Calculated properties

Formula  Symmetry  Functional  Volume [Å³/atom]
CdSiNSb  P3m1, no. 156  r2SCAN  21.2
GaCuSSe  Cc, no. 9  AM05+U  20.0